DFT results

Formula & Space group & Case & Theory & Strain perpendicular to the (0001) plane [%] \\
\hline
trigonal Al$_3$PAs$_2$ & #156 & ε$_{biax}$ = +1.5% in the (0001) plane & PBEsol & -0.798 \\
hexagonal HfZr$_3$ & #194 & ε$_{biax}$ = -1.6% in the (0001) plane & PBEsol & 1.315 \\
1T-SnSe2 & P-3m1 & +1.5% biaxial strain in the (0001) plane & PBE+D3(BJ) & -1.882 \\
trigonal Be$_2$YNbSi$_2$ & #164 & ε$_{biax}$ = -2% in the (0001) plane & PBEsol & 1.399 \\
rhombohedral BiFe$_2$AlO$_6$ & #146 & ε$_{biax}$ = -2.4% in the (0001) plane & PBE & 2.685 \\
rhombohedral VGe$_2$Sb & #160 & ε$_{biax}$ = +1.6% in the (0001) plane & PBEsol & -1.141 \\
rhombohedral Sc$_3$InN$_4$ & #166 & ε$_{biax}$ = -1% in the (0001) plane & PBEsol & 0.515 \\
rhombohedral GeSi$_5$N$_8$ & #166 & ε$_{biax}$ = -1% in the (0001) plane & PBEsol & 0.263 \\
rhombohedral CoNi$_3$ & #166 & ε$_{biax}$ = -1.5% in the (0001) plane & PBEsol & 0.824 \\
trigonal SnSi$_4$C$_5$ & #156 & ε$_{biax}$ = +1.6% in the (0001) plane & PBEsol & -0.381 \\
trigonal MoAlGe & #153 & ε$_{biax}$ = +1.2% in the (0001) plane & PBEsol & -0.506 \\
trigonal YScN$_2$ & #156 & ε$_{biax}$ = +2% in the (0001) plane & PBEsol & -0.982 \\
trigonal GaAlSeS & #156 & ε$_{biax}$ = +2.4% in the (0001) plane & PBE+D3(BJ) & -1.339 \\
rhombohedral KInS$_2$ & #166 & ε$_{biax}$ = +1.5% in the (0001) plane & PBEsol & -1.037 \\
rhombohedral Ag$_2$Mg$_2$CO & #160 & ε$_{biax}$ = -0.8% in the (0001) plane & PBEsol & 0.692 \\
δ-MoN & P63mc & -1% biaxial strain in the (0001) plane & PBE & 0.587 \\